wurtzite Al0.75Sc0.25N with Mg on 4.17% of the cation sites and Hf on 4.17% of the cation sites (stress-free, one quasi-random Al32Sc12Hf2Mg2N48 cell, single domain) was studied in DFT-HSE06 (remark: the same calculation in r2SCAN+rVV10 missed its lab check), where its piezoelectric charge constant d33 equals 18.9 pm/V, its piezoelectric charge constant d31 equals -6.9 pm/V, its piezoelectric charge constant d15 equals -2.6 pm/V and its effective d33,f of a film clamped by its substrate, along c equals 10.81 pm/V.